Computed values

We ran RPBE//rev-vdW-DF2 on CH3CH(CH3)OH(ads) → CH3C(CH3)OH(ads) + H(ads) on chd-precovered (1.9 nm⁻²) Ru(0001) (1.59 nm² cell, chd: 1,3-cyclohexadiene) (remark: the reactant is unbound in this method, so this means little) and found that its forward activation barrier from the adsorbed reactant is 1.18 eV.
We ran rev-vdW-DF2 on the reaction CH3CH(CH3)OH* → CH3CH(CH2)OH* + H* on Mo(110) precovered with 10.7 F per nm² (1.12 nm² cell) (remark: this method missed its lab check on clean surfaces' barriers; the layer has a lower arrangement that the search missed; the layer rearranges into a higher form than its reference, and a lower one may exist) and found that its forward activation barrier from the adsorbed reactant is 1.24 eV and its ΔEa,app (covered − clean), with gas-phase reference states is 0.09 eV.
We ran optB88-vdW//rev-vdW-DF2 on the reaction Ir(C2H4)2(Cp)* → Ir(C2H4)(Cp)* + C2H4* on Ir(100) (remark: the same calculation in rev-vdW-DF2 missed its lab check) and found that its forward activation barrier from the adsorbed reactant is 1.33 eV and its TS energy vs. gas-phase reactant is -0.21 eV.
When the reaction N2H4* → 2 NH2* on Rh(111) precovered with 1.3 (Cp) per nm² (1.57 nm² cell) is calculated with rev-vdW-DF2 (remark: this method missed its lab check on clean surfaces' barriers), the forward activation barrier from the adsorbed reactant is 0.33 eV and the reverse activation barrier from the separately adsorbed products is 1.72 eV.
We ran r2SCAN+rVV10//rev-vdW-DF2 on surface reaction Al(CH3O)(CH3)2* → Al(CH3)2* + CH3O* over Al-terminated D0_23-ZrAl3(110) (remark: the same calculation in rev-vdW-DF2 missed its lab check) and found that its forward activation barrier from the adsorbed reactant is 0.66 eV and its TS energy vs. gas-phase reactant is -1.50 eV.
When the CH2CNCH* fragmentation step giving CH2CN* + CH* on a CoSi2(110) slab with an Co/Si mixed termination is calculated with r2SCAN+rVV10//rev-vdW-DF2 (remark: the same calculation in rev-vdW-DF2 missed its lab check), the forward activation barrier from the adsorbed reactant is 1.26 eV.
We ran rev-vdW-DF2 on the reaction NiCl2* → NiCl* + Cl* on Al/Ni-terminated NiAl(110) precovered with 22.4 Ni per nm² (0.94 nm² cell) (remark: this method missed its lab check on clean surfaces' barriers; the surface itself rearranges; the layer rearranges into a higher form than its reference, and a lower one may exist; an adsorbed state may be short-lived; the saddle has no imaginary mode on a rigid slab; the program warned about an electronic state; the saddle is mainly another motion than the bond's breaking) and found that its forward activation barrier from the adsorbed reactant is 0.24 eV.